Calculated properties

* PdZrBa₂O₆ in Fm-3m, vanadium on the Zr site, 1 in every 4 substituted: hybrid DFT (HSE06) (remark: doubtful) cell spin magnetic moment 0.250 Bohr magnetons, largest atomic spin magnetic moment 0.108 Bohr magnetons